[PBEsol ΔSCF on r²SCAN+rVV10 geometries] α-cristobalite SiO2(101) with 2.4 OSiMe3 and 2.4 OH per nm², C atom (in C7H6O; bonded to H and 2 C; one of 5 alike) of reacted benzaldehyde (turned into C8H9O (with CH3 from the slab, on Si)), coverage 0.61 per nm² (remark: its lab check passed, but had no case like this; one of several forms of this termination; other products may be lower): C 1s binding energy (referenced to the vacuum level of the adsorbate-free surface, calibrated to one measured line) = 289.14 eV